Simulation summary

Task: estimate the DFT-r2SCAN result for Mg2Ga3 in R-3m, no. 166.
Answer: DOS within ~0.2 eV of E_F 0.294 states/eV per atom

Q: What does DFT (LDA) give for Ti4CuAl3 in P3m1, no. 156?
A: The DOS within ~0.2 eV of E_F is 0.900 states/eV per atom.

Task: estimate the DFT (LDA) result for RuCu in P4mm.
Answer: DOS within ~0.2 eV of E_F 0.949 states/eV per atom

Q: What does DFT-r2SCAN give for Ag2ThAu2Se4 in C2/m, no. 12?
A: The DOS within ~0.2 eV of E_F is 0.074 states/eV per atom.

Q: What does r2SCAN+SOC give for CaAu2Ge2 in I4/mmm, no. 139 (on the lattice of CaPd2Ge2)?
A: The DOS within ~0.2 eV of E_F is 0.258 states/eV per atom.

Task: estimate the DFT-HSE06 result for TiTa4 in R-3m, no. 166.
Answer: DOS within ~0.2 eV of E_F 1.066 states/eV per atom

Q: What does DFT-PBEsol give for Ti3RePd2 in P4/mmm, no. 123 (on the lattice of Ti3ReNi2)?
A: The DOS within ~0.2 eV of E_F is 0.949 states/eV per atom.

Task: estimate the WC result for ZnWF6 in R-3.
Answer: DOS within ~0.2 eV of E_F 1.723 states/eV per atom

Task: estimate the r2SCAN+SOC result for CaLuZn in I4mm, no. 107 (on the lattice of CaLaZn).
Answer: DOS within ~0.2 eV of E_F 0.769 states/eV per atom and mean carrier speed at the Fermi energy 3.884 10⁵ m/s

Task: estimate the TM result for TiCrRu5Ir in Amm2, no. 38.
Answer: DOS within ~0.2 eV of E_F 1.042 states/eV per atom

Q: What does DFT-r2SCAN give for BaN2 in C2/c?
A: The DOS within ~0.2 eV of E_F is 0.473 states/eV per atom, the unscreened plasma energy averaged over polarisation directions is 4.708 eV and the directionally averaged resistivity–mean free path product is 12.93 10⁻¹⁶ Ω m².

Task: estimate the AM05 result for TaMo2VSi4 in Pmm2, no. 25.
Answer: DOS within ~0.2 eV of E_F 0.578 states/eV per atom

Q: What does TASK give for Pb4GeSn3 in Amm2, no. 38 (-2.4% biaxial strain in the (010) plane)?
A: The DOS within ~0.2 eV of E_F is 0.128 states/eV per atom.

Task: estimate the SCAN result for WRuPtPd in Pmmm, no. 47.
Answer: DOS within ~0.2 eV of E_F 0.817 states/eV per atom and mean carrier speed at the Fermi energy 3.357 10⁵ m/s

Q: What does DFT-r2SCAN give for Cs2KAuF6 in Fm-3m, no. 225 (remark: doubtful: a missing or small moment may come from starting with too little spin, or none)?
A: The DOS within ~0.2 eV of E_F is 1.052 states/eV per atom.

Q: What does HSE06+D3(BJ) give for Sn3SSe3Te2 in P3m1 (on the lattice of Zr3SSe3Te2)?
A: The DOS within ~0.2 eV of E_F is 0.170 states/eV per atom.

Q: What does DFT-HSE06 give for Hf3VN4 in Pmmm, no. 47?
A: The DOS within ~0.2 eV of E_F is 0.182 states/eV per atom, the spin polarization near the Fermi level is -13.64 % and the largest atomic spin magnetic moment is 2.104 Bohr magnetons.

Q: What does r2SCAN+SOC give for AuAgCu in I4mm, no. 107?
A: The DOS within ~0.2 eV of E_F is 0.280 states/eV per atom and the mean carrier speed at the Fermi energy is 10.87 10⁵ m/s.

Task: estimate the r2SCAN+rVV10 result for TaZr2Te6 in P-3m1, no. 164.
Answer: DOS within ~0.2 eV of E_F 0.420 states/eV per atom

Q: What does DFT-PBEsol give for CsCl-type rhodium aluminide (+2% uniaxial strain along [110], other dimensions held)?
A: The DOS within ~0.2 eV of E_F is 0.321 states/eV per atom, the mean carrier speed at the Fermi energy is 5.115 10⁵ m/s, the E_strain is 5.680 meV/atom and the longitudinal stress in uniaxial tension (+) or compression (−) is 6.731 GPa.

Q: What does DFT-HSE06 give for TiRu5 in Cmmm?
A: The DOS within ~0.2 eV of E_F is 0.641 states/eV per atom.

Task: estimate the DFT-PBEsol result for Al5N3P2 in R-3m.
Answer: DOS within ~0.2 eV of E_F 0.177 states/eV per atom

Q: What does r2SCAN+rVV10 give for zinc-blende nickel mononitride?
A: The DOS within ~0.2 eV of E_F is 0.865 states/eV per atom and the mean carrier speed at the Fermi energy is 5.121 10⁵ m/s.

Q: What does BEEF-vdW give for Ti4CuAg in P4/mmm, no. 123?
A: The DOS within ~0.2 eV of E_F is 0.704 states/eV per atom.